Calculated properties

- SnAlMn [P4/nmm, No. 129]: GGA-PBEsol net magnetic moment 0.62 μB/atom